La-Y-Ir-Ga compound LaYIrGa (No. 38) by DFT-r2SCAN => ε$_{2}$ at 3 eV excluding the intraband (Drude) term 9.9, ε$_{2}$ at 5 eV excluding the intraband (Drude) term 8.3
Sc-Ni-Sn compound ScNi$_{2}$Sn (No. 194) by DFT-r2SCAN => absorption cross section per particle volume (C$_{abs}$/V) for a small sphere immersed in water, 400 to 700 nm 11 μm²/μm³, absorption cross section per particle volume (C$_{abs}$/V) for a small sphere immersed in water, 700 to 1350 nm 5.3 μm²/μm³
AgGeIO$_{6}$ (No. 163) by DFT-r2SCAN => Bader partial charge averaged over Ag sites 0.82 e, Bader partial charge averaged over Ge sites 2.52 e, Bader partial charge averaged over I sites 3.55 e, Bader partial charge averaged over O sites -1.15 e
HfNb$_{3}$B$_{4}$ (hafnium niobium boride) (No. 25) by DFT-r2SCAN => Bader partial charge averaged over Hf sites 1.48 e, Bader partial charge averaged over Nb sites 1.01 e, Bader partial charge averaged over B sites -1.13 e